DFT results

the reaction Ti(N(CH3)2)(NH)* → Ti(NH)* + N(CH3)2* on N/Ti-terminated TiN(100); harmonic transition-state theory on RPBE//rev-vdW-DF2 (remark: an earlier saddle may be higher); 200 °C forward rate constant, log10(k/s⁻¹) -3.4; 300 °C forward rate constant, log10(k/s⁻¹) -0.6; 400 °C forward rate constant, log10(k/s⁻¹) 1.5; log10 kb (s⁻¹ per site, unit coverages) at 300 °C 10.3
P42/nmc tetragonal HfO₂, In on 6.25% of cation sites, compensating O vacancies on 1.56% of O sites, on a (001) polar-phase template at -2% epitaxial strain, in its own energetically favored orientation, one Hf₃₀In₂O₆₃ quasirandom configuration; LDA (remark: not checked against measurements; the tetragonal cell is distorted, and is tetragonal only on average); calculated bandgap (counting any defect levels) 3.62 eV